BP (space group F-43m), perfect screw dislocation, Burgers vector 1/2⟨110⟩, line along ⟨110⟩, core structure: glide set, reconstructed with a double period, dipole array with cores 16 Å apart | HSE06 on r²SCAN geometries (remark: not checked against measurements) | line energy (core and elastic parts) 1.733 eV/Å
Co (space group P63/mmc), prismatic ⟨a⟩ edge dislocation, Burgers vector 1/3⟨11-20⟩, line along [0001], glide plane (1-100), dipole array with cores 20 Å apart | RPBE (remark: not checked against measurements) | line energy (core and elastic parts) 0.965 eV/Å | prelogarithmic elastic factor 0.389 eV/Å | excess volume per unit length 3.4 Å³/Å